Calculated properties

| Formula | Case | Functional | Remark | Bond dissociation energy (BDE) at 0 K [eV] |
|---|---|---|---|---|
| gas-phase dissociation CrO2(NMe2)2 → CrO2(NMe2) + NMe2 | - | r2SCAN-D4//ωB97X-D3(BJ) | not checked against measurements; the double hybrid and the other functionals disagree | 2.57 |
| gas-phase dissociation Cr(CO)4(CNMe) → Cr(CO)3(CNMe) + CO | CNMe: methyl isocyanide | r2SCAN-D4//ωB97X-D3(BJ) | not checked against measurements | 1.87 |
| gas-phase dissociation SbH(tBu)2 → Sb(tBu)2 + H | - | r2SCAN-D4//ωB97X-D3(BJ) | not checked against measurements | 2.76 |
| reaction ReO2F3(g) → ReOF3(g) + O(g) | - | CCSD(T)//ωB97X-D3(BJ) | not checked against measurements; some of this molecule's thresholds have a large triples correction | 5.79 |
| the gas-phase dissociation ScCp2(SiH3) → ScCp2 + SiH3 | - | r2SCAN-D4//ωB97X-D3(BJ) | not checked against measurements | 2.34 |
| gas-phase dissociation NiMe2(cod) → NiMe(cod) + CH3 | cod: 1,5-cyclooctadiene | PBE0-D3(BJ)//ωB97X-D3(BJ) | not checked against measurements | 1.65 |
| the gas-phase dissociation PtMe2(PMe3) → PtMe2 + PMe3 | - | ωB97M-V//ωB97X-D3(BJ) | not checked against measurements | 1.75 |
| the gas-phase dissociation CrCpF → CrF + Cp | - | ωB97M-V//ωB97X-D3(BJ) | not checked against measurements | 3.21 |
| the gas-phase dissociation InMe2(nBu) → InMe2 + nBu | - | CCSD(T)//ωB97X-D3(BJ) | not checked against measurements | 2.60 |
| gas-phase dissociation Al(OH)(Me-amd)2 → Al(Me-amd)2 + OH | Me-amd: N,N'-dimethylacetamidinato | r2SCAN-D4//ωB97X-D3(BJ) | not checked against measurements | 5.43 |
| gas-phase dissociation Co(EtCp)(OH) → Co(EtCp) + OH | - | B2GP-PLYP-D3(BJ)//ωB97X-D3(BJ) | not checked against measurements | 3.94 |
| gas-phase dissociation Ru(vtms)(CO)4 → Ru(vtms)(CO)3 + CO | vtms: vinyltrimethylsilane | PBE0-D3(BJ)//ωB97X-D3(BJ) | not checked against measurements | 1.36 |
| gas-phase dissociation NbHEt4 → NbHEt3 + C2H5 | - | r2SCAN-D4//ωB97X-D3(BJ) | not checked against measurements | 1.79 |
| gas-phase dissociation Co(acac)(CO) → Co(acac) + CO | acac: acetylacetonato | PBE0-D3(BJ)//ωB97X-D3(BJ) | not checked against measurements | 1.95 |
| dissociation of hexafluoroacetylacetonate from TaCl4(hfac) in the gas phase | hfac: hexafluoroacetylacetonato | ωB97M-V//ωB97X-D3(BJ) | not checked against measurements | 4.12 |
| gas-phase dissociation PMe2(NiPr2) → PMe(NiPr2) + CH3 | - | PBE0-D3(BJ)//ωB97X-D3(BJ) | not checked against measurements | 2.92 |
| gas-phase dissociation Pt(MeCp)HMe2 → Pt(MeCp)HMe + CH3 | - | B2GP-PLYP-D3(BJ)//ωB97X-D3(BJ) | not checked against measurements | 2.40 |
| the gas-phase dissociation GaCl2(OiPr) → GaCl(OiPr) + Cl | - | CCSD(T)//ωB97X-D3(BJ) | not checked against measurements | 4.27 |
| gas-phase dissociation W(C2Me2)(CO)5 → W(C2Me2)(CO)4 + CO | C2Me2: 2-butyne | ωB97M-V//ωB97X-D3(BJ) | not checked against measurements | 0.67 |
| gas-phase dissociation Se(tBu)2 → Se(tBu) + tBu | - | CCSD(T)//ωB97X-D3(BJ) | not checked against measurements | 2.45 |
| gas-phase dissociation Co(acac)(C2H4) → Co(C2H4) + acac | acac: acetylacetonato | PBE0-D3(BJ)//ωB97X-D3(BJ) | not checked against measurements; a ground state's spin is unsure | 4.67 |
| gas-phase dissociation Si(SiMe3)Cl3 → Si(SiMe3)Cl2 + Cl | - | CCSD(T)//ωB97X-D3(BJ) | not checked against measurements | 4.63 |
| gas-phase dissociation Pt(OH)(Me-amd) → Pt(OH) + Me-amd | Me-amd: N,N'-dimethylacetamidinato | B2GP-PLYP-D3(BJ)//ωB97X-D3(BJ) | not checked against measurements | 4.14 |